When gaseous CF3OH (name: trifluoromethanol) is calculated with ωB97X-D3(BJ), the zero point energy (ZPE) is 0.792 eV, the harmonic wavenumber of the lowest-frequency vibration is 227 cm⁻¹ and the highest harmonic frequency is 3848 cm⁻¹.